HSE06@PBE run on Sr2ZrHfO6 (I4/m) finished: computed band-gap energy = 5.78 eV